Simulation summary

At the r2SCAN+rVV10 level, ZnNi2Br6 (space group P-31m) (remark: doubtful) shows an orientationally averaged effective hole mass (harmonic average) of 0.882 mₑ. At the rVV10 level, C4Br6 (space group R-3m) (under 4.5 GPa pressure) shows an orientationally averaged effective hole mass (harmonic average) of 0.849 mₑ. At the MGGAC level, InScBrI3 (space group P1) shows an orientationally averaged effective hole mass (harmonic average) of 1.054 mₑ. At the LAK level, Sr3MgFe2O9 (space group P-3m1) ((0001)-plane biaxial strain: -1.5%) shows an orientationally averaged effective hole mass (harmonic average) of 1.227 mₑ and a max. atomic spin moment ms of 2.588 μB. At the r²SCAN level, Sr2MgH6 (space group P-3m1) (under uniaxial strain of +2% in the [11-20] direction, other dimensions fixed) (remark: doubtful) shows an orientationally averaged effective hole mass (harmonic average) of 0.554 mₑ. According to GGA-PBEsol, CsBe4As3 (space group P4/mmm) (uniaxially strained by -1.5% along [001]) has an orientationally averaged effective hole mass (harmonic average) of 0.241 mₑ, a strain energy Es of 0.911 meV per atom and a uniaxial stress σ (positive in tension) of -1.038 GPa. According to r2SCAN+D4, Cu2InAlO4 (space group P2/m) ((100)-plane biaxial strain: +0.5%) (remark: doubtful) has an orientationally averaged effective hole mass (harmonic average) of 1.190 mₑ. According to GGA-PBEsol, CsAgAu2Se2 (space group C2/m) (+1.6% biaxial strain in the (001) plane, other dimensions held) has an orientationally averaged effective hole mass (harmonic average) of 0.447 mₑ, a strain energy Es of 1.848 meV per atom and a mean in-plane stress σ∥ (positive = tensile) of 0.609 GPa. At the LDA level, C6H14P4O4Te2 (space group P-1) ((001)-plane biaxial strain: +2.4%) shows an orientationally averaged effective hole mass (harmonic average) of 2.317 mₑ. According to vdW-DF2, Al4InP2Sb3 (space group Imm2) (-0.75% uniaxial strain along [001]) has an orientationally averaged effective hole mass (harmonic average) of 0.126 mₑ, a strain energy Es of 0.287 meV per atom and a uniaxial stress σ (positive in tension) of -0.417 GPa. According to r2SCAN+D3(BJ), C3H7PO2 (space group P-1) (under 2 GPa pressure) has an orientationally averaged effective hole mass (harmonic average) of 1.845 mₑ. According to r2SCAN+D3(BJ), CH3Cl (space group Cmc21) (remark: doubtful) has an orientationally averaged effective hole mass (harmonic average) of 1.974 mₑ. According to GGA-PBEsol, RbYO2 (space group R-3m) (+3.38% shear strain between [11-20] and [1-100]) (remark: doubtful) has an orientationally averaged effective hole mass (harmonic average) of 1.040 mₑ. At the r²SCAN level, LaYO3 (space group Imma) (-2% biaxial strain in the (100) plane) (remark: doubtful) shows an orientationally averaged effective hole mass (harmonic average) of 1.170 mₑ. At the MGGAC level, quartz-type germanium oxide (under uniaxial strain of -3% in the [0001] direction, other dimensions fixed) (remark: doubtful) shows an orientationally averaged effective hole mass (harmonic average) of 3.679 mₑ. At the r²SCAN level, TiRuFeGe (space group F-43m) shows an orientationally averaged effective hole mass (harmonic average) of 0.254 mₑ and a median optical transition energy E_med of 2.659 eV.